Calculations on La4Sb3As (Cmmm) with r2SCAN+rVV10 yield an energy of formation of -1.6 eV per atom.

With r2SCAN, we obtain for NiRuCuSi (F-43m) an energy of formation of -0.3 eV per atom.

With r2SCAN, we obtain for Ca3Ag2Ga2 (Pbcm) an energy of formation of -0.4 eV per atom.

Calculations on Pd7Pt2Ga2 (Imm2) with r2SCAN yield an energy of formation of -0.3 eV per atom.

Calculations on LaYFe2Si2 (P4mm) with r2SCAN yield an energy of formation of -0.5 eV per atom.

Calculations on Sr2AgGa3 (Fmmm) with r2SCAN yield an energy of formation of -0.5 eV per atom.

Calculations on Ca(HSeO4)2·H2O (P21/c) with r2SCAN+rVV10 yield an energy of formation of -1.3 eV per atom.

Calculations on LaNi3P2 (C2/m) with r2SCAN yield an energy of formation of -0.9 eV per atom.

With r2SCAN, we obtain for Ca4Mg (I4/m) an energy of formation of 0.0 eV per atom.

Calculations on VCoIr (P63/mmc) with r2SCAN yield an energy of formation of -0.4 eV per atom.

Calculations on Sc2TiB6 (P6/mmm) with r2SCAN yield an energy of formation of -1.0 eV per atom.

With r2SCAN, we obtain for YBe3P3 (R-3) an energy of formation of -0.8 eV per atom.

Calculations on KNiUS4 (P2_1/m) with r2SCAN yield an energy of formation of -1.2 eV per atom.

Calculations on CsBC4N4 (I4_1/a) with r2SCAN yield an energy of formation of 0.0 eV per atom.

Calculations on PrTl (Pm-3m) with r2SCAN yield an energy of formation of -0.5 eV per atom.

With r2SCAN+rVV10, we obtain for FrSeH (I4/m) an energy of formation of -0.8 eV per atom.

Calculations on CaPdPt (Imma) with r2SCAN yield an energy of formation of -0.9 eV per atom.

Calculations on Ca2Pd3ZnGa4 (P-4m2) with r2SCAN yield an energy of formation of -0.7 eV per atom.

Calculations on Ba4Ni (Fdd2) with r2SCAN yield an energy of formation of 0.0 eV per atom.

Calculations on CrV2S4 (C2/m) with r2SCAN yield an energy of formation of -1.2 eV per atom.

Calculations on Na3VO2(HIO6)·5H2O (P-1) with r2SCAN+rVV10 yield an energy of formation of -1.3 eV per atom.

With r2SCAN, we obtain for Ca2RhIrGe4 (Amm2) an energy of formation of -0.6 eV per atom.

With r2SCAN, we obtain for AuInSn (Pnma) an energy of formation of -0.2 eV per atom.

With r2SCAN+rVV10, we obtain for RbAlThS4 (P21/m) an energy of formation of -1.8 eV per atom.

With r2SCAN, we obtain for LiHfRhSn (F-43m) an energy of formation of -0.8 eV per atom.

Calculations on Zr2AtBr5 (Amm2) with r2SCAN+rVV10 yield an energy of formation of -1.5 eV per atom.

Calculations on Ta4Al3 (P6/mmm) with r2SCAN yield an energy of formation of -0.3 eV per atom.

Calculations on CaMnF6 (C2/m) with r2SCAN+U yield an energy of formation of -3.2 eV per atom.

Calculations on Ag2MgCr2O8 (Amm2) with r2SCAN yield an energy of formation of -1.6 eV per atom.

With r2SCAN, we obtain for La2Pd6B (R-3m) an energy of formation of -0.8 eV per atom.

Calculations on Ba3PtAs (P2_1/c) with r2SCAN+rVV10 yield an energy of formation of -1.0 eV per atom.

Calculations on La2Ni3PtP4 (P-4m2) with r2SCAN yield an energy of formation of -1.1 eV per atom.